Simulation summary

FeCo4Ni2 in R3m, (11-20) surface, 4.9 Å film | GGA-PBEsol | density of states within about 0.2 eV of the Fermi level 1.259 states/eV per atom | spin polarisation near the Fermi level -71.77 % | largest spin moment on one atom 2.931 μB
SrZn2Sn2 in P21/m | r2SCAN meta-GGA | formation energy -0.40 eV/atom
PbSnSe$_2$ in R$\bar{3}$m | r2SCAN meta-GGA | formation energy -0.54 eV/atom
BaHgAsF in P4/nmm, (100)-oriented surface, 4.4 Å thin film | r2SCAN meta-GGA | mean distance to the nearest neighbour 2.592 Å | distance between the film's outermost nuclei 2.882 Å | shortest distance between two atoms 2.546 Å
ordered Ge$_{2.5}$Si$_{4.5}$C in Pmm2, neutral missing Ge atom (next to 2 C and 2 Si), 32-atom host supercell, chemical potentials taken from the elemental phases | DFT-LDA (remark: doubtful: it includes the strain energy of another functional's geometry) | formation energy 2.88 eV
LaPtAs in P$\bar{6}$m2, (11$\bar{2}$0)-oriented surface, 6.5 Å thin film | N12 | computed band gap 0.00 eV
pyrite-type SiN$_2$ | GGA-PBEsol | volume 7.3 Å³/atom
Ga2SnTe in I-42d | GGA-PBEsol | bulk modulus 43 GPa
InSb$_2$Te$_4$, two-dimensional structure | GGA-PBEsol | density of states within about 0.4 eV of the Fermi level 0.375 states/eV per atom
Sn$_3$SeTe$_2$ in P$\bar{3}$m1, (11$\bar{2}$0)-oriented surface, 4.4 Å thin film | revTPSS | computed smallest direct gap 1.260 eV
rhombohedral ScCuO$_2$, Al on the Sc site, 1/7 substitution | GGA-PBEsol | substitution energy 1.66 eV
C3N in Cmmm, neutral N vacancy, 32-atom cell | r²SCAN+D4 (remark: doubtful: differences from other cells or methods may come from unequal k-meshes, smearings or other settings) | largest spin moment on one atom 2.905 μB
In3Al6BC2 in C2/m | vdW-DF2 | volume 18.1 Å³/atom
Sr2Ru3O8 in C2/m, neutral Sr vacancy, 26-atom cell | r2SCAN meta-GGA (remark: doubtful) | mean outward shift of the defect site's first shell of neighbours 0.104 Å | largest shift of a host atom 0.169 Å
PtPd$_2$Al in I4/mcm | PET-OMAD-S (machine-learned potential) | lowest optical phonon at the zone centre (negative if imaginary) 60.86 cm⁻¹
Nb$_2$RhS$_6$ in C2/m, two-dimensional structure, 1L | r²SCAN+D3(BJ) | mean distance to the nearest neighbour 2.385 Å | height between the outermost atoms 3.655 Å | lattice constant a 3.213 Å | lattice constant b 18.10 Å
Y$_{10}$In$_3$Te$_3$ in P$\bar{6}$2m | DFT-LDA | density of states within about 0.4 eV of the Fermi level 0.832 states/eV per atom
Ta$_6$C$_3$N in R3, B on the C site (site 3 of 3), 1/12 substitution | r²SCAN+SOC | substitution energy 0.42 eV
HfTaNb in P3m1, neutral Hf antisite on the Nb site, calculated in a cell of 27 atoms | r2SCAN meta-GGA | mean outward shift of the defect site's first shell of neighbours 0.037 Å | largest shift of a host atom 0.182 Å
ordered Sn$_{0.0625}$Ge$_{0.6875}$Si$_{0.25}$ in P1 | GFN1-xTB (tight binding) | computed gap between filled and empty levels 0.000 eV
TaSiC$_2$ in R3m, neutral missing C atom (site 6 of 8), 48-atom host supercell, chemical potentials taken from the elemental phases | GGA-PBEsol | formation energy 0.43 eV
Zr$_3$RuFe$_2$ in P4/mmm | GGA-PBEsol | density of states within about 0.2 eV of the Fermi level 0.493 states/eV per atom | spin polarisation near the Fermi level 32.18 % | shear modulus (Hill average) 67.40 GPa | Young's modulus (Hill average) 179.7 GPa | elastic constant C11 308.3 GPa | elastic constant C12 115.9 GPa
Fe6Ga in R-3m, (10-11) surface, 10.2 Å film | GGA-PBEsol | surface energy 2.94 J/m2
Co$_{13}$Ni$_3$ in Amm2 | r2SCAN meta-GGA | density of states within about 0.4 eV of the Fermi level 0.787 states/eV per atom | spin polarisation near the Fermi level -66.99 % | largest spin moment on one atom 1.903 μB